Calculated properties

* Zr4NbNi5Sn5 in R3m, Al substituting for Sn (site 5 of 5), 1 in 15: r2SCAN+SOC near-Fermi-level density of states (DOS, window half-width ≈ 0.4 eV) 0.248 states/eV per atom